DFT (r2SCAN) gives the recoil ejection of SiBr from the surface of Si(111) with one Si-H bond per outermost atom, of which 5.2 per nm² are converted to Si-Br (SiBr recoiling as a unit along the outward normal, bound to the surface by 3 Si–Si bonds, its Si initially 2.23 Å below the uppermost atom, 1.15 nm² supercell at 0 K) (remark: this method missed its lab check on differences between elements' cohesive energies) an energy to remove a neutral SiBr fragment to infinity without any relaxation of 6.15 eV.
HSE06 on r2SCAN geometries predicts that the recoil ejection of GeCl from the surface of slab of Si₀.₅Ge₀.₅(100)-(2×1) with one Cl at each end of every surface dimer (kick along the outward normal to the group GeCl as a whole, which has 2 Ge-Ge and 1 Ge-Si bonds to the surface and whose Ge lies 2.05 Å below the highest atom, 1.22 nm² cell at 0 K) (remark: not checked against measurements) has an energy to remove a neutral GeCl fragment to infinity without any relaxation of 5.11 eV.
RPBE on r2SCAN geometries gives the recoil ejection of O from the surface of bare wurtzite ZnO(10-10) (O recoil perpendicular to and away from the surface, outermost site, 3 O–Zn surface bonds, cell area 1.34 nm², 0 K) (remark: not checked against measurements) a single-point removal energy of neutral O with no geometry optimization of 5.47 eV.
PBEsol on r2SCAN geometries gives the recoil ejection of Cl from the surface of initially bare TiN(100), then modified (N replaced by 3 Cl: 1.4 per nm²) (Cl recoil perpendicular to and away from the surface, site 0.95 Å below the outermost atom, 4 Cl–Ti surface bonds, cell area 0.71 nm², 0 K) (remark: not checked against measurements) a single-point removal energy of neutral Cl with no geometry optimization of 4.78 eV.